{"formula": "Sc4AgAu3", "sg": "R-3m", "xc": "r²SCAN", "V/N [A^3/atom]": 19.5}
{"formula": "monoclinic silver tetracyanoaurate (AgAu(CN)4)", "sg": "P2/c", "xc": "r²SCAN", "conduction-band effective mass at 24° from the a axis [m0]": 1.3, "electron effective mass along b [m0]": 1.5, "electron mass 15° off the [101] direction [m0]": 2.4}
{"formula": "orthorhombic intermetallic YMgZr", "sg": "Pmmn", "xc": "r²SCAN", "absorption cross section per unit volume of a small sphere in water from 400 to 700 nm [μm²/μm³]": 15, "absorption cross section per unit volume of a small sphere in water from 700 to 1350 nm [μm²/μm³]": 3.7}
{"formula": "tetragonal holmium nickel arsenide (HoNi4As2)", "sg": "P4_2/mnm", "xc": "r²SCAN", "R at λ = 450 nm [%]": 44, "R at λ = 550 nm [%]": 47, "R at λ = 633 nm [%]": 53, "R at λ = 650 nm [%]": 53}
{"formula": "orthorhombic intermetallic Ca3Pt2Au", "sg": "Cmmm", "xc": "r²SCAN", "electronic density of states at the Fermi level N(EF) [per eV per atom]": 0.28}
{"formula": "ScRuPdSn", "sg": "F-43m", "xc": "r²SCAN", "Sc 3d projected DOS at the Fermi level (states/eV per Sc atom)": 0.53, "Ru 4d projected DOS at the Fermi level (states/eV per Ru atom)": 1.17, "Pd 4d projected DOS at the Fermi level (states/eV per Pd atom)": 0.47, "Sn 5s projected DOS at the Fermi level (states/eV per Sn atom)": 0.034, "Sn 5p projected DOS at the Fermi level (states/eV per Sn atom)": 0.45}
{"formula": "Ba4EuPt3O12", "sg": "C2/m", "xc": "r²SCAN", "Eu-site μ_spin magnitude (incl. SOC) [Bohr magnetons]": 5.83, "net spin magnetisation including spin-orbit coupling [μB per formula unit]": 5.14}
{"formula": "CeY4N5", "sg": "I4/m", "xc": "r²SCAN", "first-neighbor distance r(Y–N) [Å]": 2.44, "first-neighbor distance r(Ce–N) [Å]": 2.46}
{"formula": "orthorhombic intermetallic YSc2Al", "sg": "Immm", "xc": "r²SCAN", "average partial charge on aluminum by Bader partitioning [e]": -2.26}
{"formula": "rhombohedral rubidium bismuth plutonium selenide (Rb4BiPu3Se8)", "sg": "R-3m", "xc": "r2SCAN+rVV10", "electron density-of-states effective mass [m0]": 16, "Nc at room temperature [per cm³]": 1.6e+21, "energy distance to the next-lowest conduction band with the same spin orientation [eV]": 0.00, "spin splitting between the conduction band edges [eV]": 0.66, "mdh* [m0]": 22, "effective valence band density of states (300 K) [per cm³]": 2.5e+21}
{"formula": "orthorhombic intermetallic Ca3Rh2Bi3", "sg": "Cmcm", "xc": "r2SCAN+rVV10", "resistivity–mean free path product along the worst axis [×10⁻¹⁶ Ω m²]": 36.3}
{"formula": "Co2NiGe", "sg": "I4/mmm", "xc": "r²SCAN", "resistivity–mean free path product along the worst axis [×10⁻¹⁶ Ω m²]": 11.0, "current spin polarisation P [%]": 60}
{"formula": "NaTi2(P2O7)2", "sg": "P1", "xc": "r2SCAN+U", "electron effective mass along [100] [m0]": 2.7, "conduction-band effective mass along the ac-plane normal [m0]": 39}
{"formula": "monoclinic barium hafnium oxide (Ba2Hf3O8)", "sg": "C2/m", "xc": "r²SCAN", "bulk elastic modulus [GPa]": 112}
{"formula": "rhombohedral MnCuTeS", "sg": "R3m", "xc": "r²SCAN", "Cu 3d projected DOS at the Fermi level (states/eV per Cu atom)": 0.45, "Mn 3d projected DOS at the Fermi level (states/eV per Mn atom)": 0.16, "Te 5s projected DOS at the Fermi level (states/eV per Te atom)": 0.010, "Te 5p projected DOS at the Fermi level (states/eV per Te atom)": 1.05, "S 3p projected DOS at the Fermi level (states/eV per S atom)": 0.21}
{"formula": "Ga4Al2O9", "sg": "P-3c1", "xc": "r²SCAN", "hole effective mass mh* in the (001) plane [m0]": 2.4, "hole eff. mass (c direction) [m0]": 2.3}